Simulation summary

Task: estimate the HSE06-D3(BJ)//r2SCAN+rVV10 result for the etch step (*O)SiF3 + CF3(g) → *OCF3 + SiF3(g) (CF3• breaking the last Si-O back bond, from the O side; once the site has reacted with 1 HF) on amorphous SiO2 with 4.1 F per nm² (at a site where one Si atom starts bonded to F at 1.56, F at 1.56, F at 1.57, O at 1.60 Å, 1.45 nm² cell) (remark: this method missed its lab check on barriers; one patch of a glass that a learned potential made; one site of one small amorphous model; semilocal DFT tends to lower or remove radicals' barriers; the surface is metastable, as it has a lower form).
Answer: activation barrier (from the adsorbed state) 2.47 eV, transition-state energy (relative to the separated reactants) 2.37 eV and reverse barrier (from the adsorbed products) 0.73 eV